Simulation summary

CuPt-ordered InGaSb$_{2}$ (R3m) / PET-OMat-S (machine-learned potential) / total energy with respect to the C222 structure -122.5 meV/atom
cubic SiSn (Pm$\bar{3}$m) / GFN1-xTB (tight binding) / total energy with respect to the C222 structure 148.7 meV/atom